| crystal | theory | remark | forward barrier from the local minimum just before the transition state [eV] | reverse barrier from the local minimum just after the transition state [eV] |
|---|---|---|---|---|
| reaction TaHBr4* + H* → TaBr4* + H2* on Al3Ta(110) | non-spin-polarized r²SCAN+rVV10//rev-vdW-DF2 in VASP | the same calculation in rev-vdW-DF2 missed its lab check; these minima needn't be the lowest | 1.124 | 1.405 |